monoclinic AlN8ScY6 [P2/m, No. 10] | SOGGA11-X | lowest photon energy hν with α ≥ 10 μm⁻¹: 3.555 eV | R(589 nm): 19.82 % | refractive index at 589 nm: 2.605 | imaginary refractive index (589 nm): 0.000 | refractive index at 193 nm: 2.422 | imaginary refractive index (193 nm): 1.024